DFT results

trigonal CsKBr₂ (P3̄m1, trigonal), (0001) in-plane biaxial strain of +1.5% / r2SCAN / atomic volume: 43 Å3/atom
monoclinic Hf₃NbSe₈ (C2/m, monoclinic) / PET-MAD-S 1.6 (machine-learned potential) / atomic volume: 25 Å3/atom
cubic SnO (F4̄3m, cubic) / LDA (remark: doubtful: it includes the strain energy of another functional's geometry) / ΔEf: -1.0 eV atom⁻¹; vs observed: SnO (P4/nmm): formation enthalpy -286.8 kJ/mol, or -1.486 eV/atom
rhombohedral Co₃Sn₂ (R3̄m, rhombohedral), (0001) biaxial strain, ε∥ = +4.5%, ε⊥ = 0 / PBEsol / avg. NN distance rNN: 2.574 angstrom / minimum first-shell coordination distance d_min of Co: 2.537 angstrom / distance from cobalt to the furthest atom in its first coordination sphere: 2.890 angstrom